An In atom (with a share of the trapped electrons; neighbours O at 2.18, 2.24, 2.40, 2.44 and 2.44 Å; nearest metal Ga at 2.64 Å; 4.46 Å from the defect) at interstitial H (charge -1; as a hydroxyl; nearest metals Ga at 2.4 Å, Zn at 2.6 Å, Ga at 2.6 Å, In at 2.7 Å and In at 2.9 Å) in amorphous InGaZnO4 (cooled at 3 K/ps) was studied in r²SCAN (remark: a learned potential made the glass; metals trap two of the electrons, and in HSE06 such forms are almost never as stable as charge +1; includes a lasting rearrangement of the glass), where its gain of s electrons in the atom's sphere (relative to the same atom without the defect) equals 0.16.